{"compound": "HfTi2C3", "space_group": "Immm", "method": "phonons alone in r2SCAN, at 300 K", "r2SCAN electron mean free path at 300 K [nm]": 18.8}
{"compound": "PtZr₄Si₄", "space_group": "C2/m, #12", "method": "phonons alone in r2SCAN, at 300 K", "r2SCAN electron mean free path at 300 K [nm]": 5.1}